Simulation summary

| formula | symmetry | system | measured | functional | remark | result |
|---|---|---|---|---|---|---|
| SnPbSSe | Cm, No. 8 | - | - | DFT (LDA) | - | maximum zone-centre phonon frequency ω_max of the modelled cell 207.7 cm^-1 |
| t-zirconium(IV) oxide | - | under uniaxial strain of +2% in the [001] direction | - | DFT (LDA) | - | ΔE vs. the undeformed cell 3.887 meV per atom; tension-positive uniaxial stress 6.194 GPa |
| InGaAl2P4 | P-4m2, No. 115 | - | - | DFT (PBEsol) | - | V/N 21.5 Å3/atom |
| GaAl5As6 | Pmm2, No. 25 | - | - | DD-PBE0 | - | calculated smallest valence-to-conduction band gap at the same k-point 1.939 eV |
| HfZrCO | R3m, No. 160 | - | - | GAM | - | V/N 12.7 Å3/atom |
| CuTl2PSe2 | I-4m2, No. 119 | - | - | optB86b-vdW | doubtful: it includes the strain energy of another functional's geometry | formation energy -0.03 eV/atom |
| AuPdSn | P4/nmm | - | - | DFT (LDA) | - | calculated Eg 0.00 eV |
| SrSe2 | C2/c, No. 15 | - | - | OFR2 | - | V/N 28.3 Å3/atom |
| CsAcS2 | R-3m, No. 166 | - | - | hybrid DFT (HSE06) | - | calculated Eg 3.59 eV |
| 33R-SiC | R3m | +1% biaxial strain in the (11-20) plane, other dimensions held | unstrained SiC (33R, R3m): band gap = 3.01 eV (exciton energy gap, at 4.2 or 6 K) | hybrid DFT (HSE06) | - | calculated Eg 2.80 eV |
| Ca2CdIBr5 | Cm, No. 8 | under uniaxial strain of +2.4% in the [010] direction | - | vdW-DF-C09 | - | calculated smallest valence-to-conduction band gap at the same k-point 2.779 eV |
| ScGa2AlN4 | Amm2, No. 38 | - | - | evGW0@r2SCAN | - | calculated smallest valence-to-conduction band gap at the same k-point 4.190 eV |
| BeCu2Cl4 | I-42m | at 4 GPa | - | DFT (r2SCAN) | - | lowest zone-centre optic mode frequency (negative when imaginary) 58.09 cm^-1 |
| TiPtS4 | P-3m1, No. 164 | - | - | DFT (LDA) | - | V/N 17.4 Å3/atom |
| Rb3InP2 | Ibam, No. 72 | lattice parameters set to K3InP2 values | - | DFT (PBEsol) | doubtful | average high-frequency dielectric constant 6.721; long-wavelength index of refraction (isotropic average) 2.593 |
| LaTiPd2Zn | I-4m2, No. 119 | - | - | DFT (PBEsol) | - | V/N 19.2 Å3/atom |